First-principles data

## NaBi [P4/mmm, #123]
PET-OMat-S (machine-learned potential) results
mean atomic volume: 29 A^3/atom

## PtRuGeSi [Pm, #6]
DFT-PBE results
mean atomic volume: 15 A^3/atom

## Ga3P2As [P3m1, #156], biaxial ε∥ = -0.8%, (0001) plane
GFN1-xTB (tight binding) results
mean atomic volume: 23 A^3/atom

## InAgO [Cmme]
DFT-PBEsol results
mean atomic volume: 18 A^3/atom